Calculated properties

Ba3Sr2Ta2Nb2O15 (space group P3m1), neutral O vacancy (site 1 of 5), 24-atom cell
functional: PBE
remark: doubtful: the moment doesn't fit the electron count, so bands are partly filled on this k-mesh
total spin magnetic moment of the cell: 0.690 μ_B
largest on-site spin moment: 0.240 μ_B

Sr3Ti2SnO9 (space group P4/mmm, No. 123), fluorine replacing oxygen (site 1 of 4), 1 in 18
functional: r²SCAN
remark: doubtful: the moment doesn't fit the electron count, so bands are partly filled on this k-mesh
total spin magnetic moment of the cell: 0.723 μ_B
largest on-site spin moment: 0.221 μ_B

alpha-BiB3O6, tin replacing boron (3-fold site), 1 in 12
functional: PBE
total spin magnetic moment of the cell: 1 μ_B
largest on-site spin moment: 0.622 μ_B

Al2PAs (space group R3m, No. 160), neutral missing arsenic atom, under +1.2% of biaxial strain in the (0001) plane ({111} on the underlying cubic axes), 28-atom cell
functional: r²SCAN+rVV10
total spin magnetic moment of the cell: 1 μ_B
largest on-site spin moment: 0.135 μ_B

InGaAl4N6 (space group Cm, No. 8), neutral missing nitrogen atom (site 5 of 6), 36-atom cell
functional: r²SCAN+rVV10
total spin magnetic moment of the cell: 1 μ_B
largest on-site spin moment: 0.084 μ_B

WMoSe3Te (space group P3m1, No. 156), niobium replacing tungsten, 1 in 4
functional: r²SCAN+D3(BJ)
remark: doubtful: the moment doesn't fit the electron count, so bands are partly filled on this k-mesh
total spin magnetic moment of the cell: 0.625 μ_B
largest on-site spin moment: 0.099 μ_B

Pb6SeTe5 (space group P-3m1, No. 164), antimony replacing lead (site 3 of 3), 1 in 18
functional: TPSS
remark: doubtful
total spin magnetic moment of the cell: 0.280 μ_B
largest on-site spin moment: 0.030 μ_B

LiCdPO4 (space group C2, No. 5), thallium replacing cadmium, under +1.6% of biaxial strain in the (110) plane, 1 in 5
functional: r²SCAN
total spin magnetic moment of the cell: 1 μ_B
largest on-site spin moment: 0.308 μ_B

SnSi2O6 (space group C2, No. 5), neutral missing tin atom, 36-atom cell
functional: PBEsol
total spin magnetic moment of the cell: 4 μ_B
largest on-site spin moment: 0.667 μ_B

MgCdSn2O6 (space group R3, No. 146), aluminum replacing tin (site 2 of 2), 12.5% Al
functional: PBEsol
total spin magnetic moment of the cell: 1 μ_B
largest on-site spin moment: 0.088 μ_B

HfZrO4 (space group Pc, No. 7), copper replacing zirconium, 1 in 4
functional: PBEsol
total spin magnetic moment of the cell: 0.999 μ_B
largest on-site spin moment: 0.377 μ_B

wurtzite ZnS, iron replacing zinc, 5.56% Fe
functional: PBEsol
total spin magnetic moment of the cell: 4 μ_B
largest on-site spin moment: 3.411 μ_B

ilmenite MgSnO3, indium replacing tin, 1 in 8
functional: PBE
total spin magnetic moment of the cell: 1 μ_B
largest on-site spin moment: 0.130 μ_B

Ga5P2As3 (space group Cm, No. 8), neutral missing arsenic atom (site 1 of 2), 30-atom cell
functional: rSCAN
remark: doubtful: the moment doesn't fit the electron count, so bands are partly filled on this k-mesh
total spin magnetic moment of the cell: 0.889 μ_B
largest on-site spin moment: 0.190 μ_B

LaYTa2O8 (space group P2, No. 3), neutral tantalum self-interstitial, 24-atom cell
functional: vdW-DF-cx
total spin magnetic moment of the cell: 0.996 μ_B
largest on-site spin moment: 0.384 μ_B

YInO3 (space group R32, No. 155), neutral missing yttrium atom, 30-atom cell
functional: PBEsol
total spin magnetic moment of the cell: 2.998 μ_B
largest on-site spin moment: 0.524 μ_B

MgCd3Zn4O8 (space group P3m1, No. 156), nickel replacing zinc (site 2 of 2), 12.5% Ni
functional: PBEsol
total spin magnetic moment of the cell: 2.063 μ_B
largest on-site spin moment: 1.551 μ_B

alpha-Si3N4, carbon replacing nitrogen (site 3 of 4), 1 in 16
functional: PBEsol
total spin magnetic moment of the cell: 1 μ_B
largest on-site spin moment: 0.750 μ_B

TiSiO4 (space group P2), Cl substituting for O (site 2 of 6), 1 in 24
functional: PBEsol
total spin magnetic moment of the cell: 1 μ_B
largest on-site spin moment: 0.257 μ_B

YSc2InN4 (space group I4/mmm, No. 139), neutral missing yttrium atom, 32-atom cell
functional: r²SCAN
total spin magnetic moment of the cell: 3 μ_B
largest on-site spin moment: 0.329 μ_B

Ge3Si3N8 (space group P-6, No. 174), gallium replacing germanium, 1 in 6
functional: PBEsol
remark: doubtful: the moment doesn't fit the electron count, so bands are partly filled on this k-mesh
total spin magnetic moment of the cell: 0.846 μ_B
largest on-site spin moment: 0.184 μ_B

hexagonal perovskite RbNiCl3, neutral missing chlorine atom, 30-atom cell
functional: r²SCAN
remark: not the ground state
total spin magnetic moment of the cell: 11 μ_B
largest on-site spin moment: 1.575 μ_B

PdSeS (space group P21/c), N substituting for S, 1 in 8
functional: PBE
remark: doubtful: the moment doesn't fit the electron count, so bands are partly filled on this k-mesh
total spin magnetic moment of the cell: 0.734 μ_B
largest on-site spin moment: 0.397 μ_B

Mo2S2SeTe (space group P3m1), neutral Se vacancy, 24-atom cell
functional: LDA
total spin magnetic moment of the cell: 0.066 μ_B
largest on-site spin moment: 0.018 μ_B

In2GaAlN4 (space group I-4, No. 82), neutral missing indium atom (site 1 of 2), under +1.5% of biaxial strain in the (001) plane, 32-atom cell
functional: PBEsol
total spin magnetic moment of the cell: 0.999 μ_B
largest on-site spin moment: 0.165 μ_B

MgZnO2 (space group P3m1, No. 156), neutral missing zinc atom (site 2 of 3), 36-atom cell
functional: PBEsol
remark: doubtful: the moment doesn't fit the electron count, so bands are partly filled on this k-mesh
total spin magnetic moment of the cell: 1.844 μ_B
largest on-site spin moment: 0.315 μ_B

Sc2InAlO6 (space group R3, No. 146), titanium replacing scandium (site 1 of 2), 1 in 8
functional: PBEsol
total spin magnetic moment of the cell: 0.924 μ_B
largest on-site spin moment: 0.743 μ_B

LiCa3MgB3N6 (space group R-3m, No. 166), oxygen replacing nitrogen, 1 in 12
functional: LDA
remark: doubtful: the moment doesn't fit the electron count, so bands are partly filled on this k-mesh
total spin magnetic moment of the cell: 0.786 μ_B
largest on-site spin moment: 0.052 μ_B

Ba2ZrPbO6 (space group I4/m, No. 87), nitrogen replacing oxygen (4-fold site), 16.7% N
functional: vdW-DF-C09
total spin magnetic moment of the cell: 1 μ_B
largest on-site spin moment: 0.713 μ_B

Gd2O2Se (space group P-3m1, No. 164), fluorine replacing oxygen, 16.7% F
functional: PBEsol
total spin magnetic moment of the cell: 41 μ_B
largest on-site spin moment: 6.691 μ_B

InGaAl4As6 (space group P2, No. 3), sulfur replacing arsenic (next to 4 Al), 1 in 12
functional: LDA
remark: doubtful
total spin magnetic moment of the cell: 0.000 μ_B
largest on-site spin moment: 0.000 μ_B

MgBi2TiO6 (space group R3, No. 146), neutral missing bismuth atom (site 1 of 2), 30-atom cell
functional: revPBE
remark: doubtful: the moment doesn't fit the electron count, so bands are partly filled on this k-mesh
total spin magnetic moment of the cell: 0.812 μ_B
largest on-site spin moment: 0.134 μ_B